Simulation summary

PbZn3Se2Te2 (Cm), +1.2% biaxial strain in the (010) plane / HSE06@PBE / calculated band gap 1.49 eV
Cs<sub>6</sub>OBr<sub>4</sub> (R-3c, no. 167), +0.8% biaxial strain in the (0001) plane / PET-OMAD-S (machine-learned potential) / volume per atom 41.8 A^3/atom
multilayer Ti<sub>3</sub>C<sub>2</sub> MXene / WC / calculated band gap 0.00 eV
intermetallic MnFePtNi<sub>5</sub> (P4/mmm, no. 123) / PBEsol / lattice parameter a 3.587 Å / unit cell dimension c 7.082 Å / density 10.92 g/cm³ / mean nearest-neighbor separation 2.474 Å
gold bismuth sulfide Au<sub>2</sub>BiS<sub>3</sub> (P2<sub>1</sub>/c, no. 14) / PBEsol / electron band mass 1.18 m₀
plumbous oxide (PbO) (Pmn2<sub>1</sub>, no. 31) / rev-vdW-DF2 / lowest ω<sub>opt</sub>(Γ) (< 0 if imaginary) 51.37 cm^-1
lutetium vanadium copper phosphide Lu<sub>2</sub>V<sub>3</sub>Cu<sub>9</sub>P<sub>7</sub> (Pm, no. 6) / PBE / volume per atom 13.6 A^3/atom
ordered Sc<sub>0.75</sub>Ga<sub>0.25</sub>N (Cmmm, no. 65) / PBE / calculated band gap 0.51 eV
Fe<sub>2</sub>OS (P3m1, no. 156) / PBEsol (remark: not the ground state; doubtful) / net magnetic moment μ 0.24 μ_B/atom
sodium bismuth oxide NaBiO<sub>2</sub> (P4mm, no. 99) / PBE+D3(BJ) (remark: doubtful) / m<sub>h</sub>* (harmonic average over directions) 1.660 m₀
barium strontium manganese oxide BaSrMn<sub>2</sub>O<sub>6</sub> (P-6m2, no. 187) / LDA (remark: not the ground state) / net magnetic moment μ 0.59 μ_B/atom
InGaSeTe, 2D sheet, -1.2% biaxial strain in its plane / SCAN (remark: doubtful) / valence band maximum below the vacuum level 4.88 eV
In2PSb (R3m), -0.8% biaxial strain in the (11-20) plane / PET-OMAD-S (machine-learned potential) / volume per atom 29.5 A^3/atom
ordered AlP<sub>0.75</sub>As<sub>0.25</sub> (R3m, no. 160) / PET-MAD-S 1.6 (machine-learned potential) / formation energy -0.70 eV atom⁻¹
lithium vanadium fluoride LiVF<sub>3</sub> (R-3, no. 148), +1% biaxial strain in the (0001) plane / mBJ / largest single-site spin moment (m<sub>max</sub>) 2.726 Bohr magnetons
3R-moly disulfide, at 0.5 GPa / LDA / lowest ω<sub>opt</sub>(Γ) (< 0 if imaginary) 295.9 cm^-1